First-principles data

DFT (r2SCAN) run on tantalum trialuminide in I4/mmm, tetragonal, D022 lattice held at a constant hydrostatic pressure of 8 GPa and strained in tension along [001], other stresses relaxed, stress and strain counted from the state at pressure finished: distance between the Ta-Al neighbours that the load stretches most (at 12.5% tensile strain) = 2.994 Å, distance between the Ta-Al neighbours that the load stretches most (at 15% tensile strain) = 3.033 Å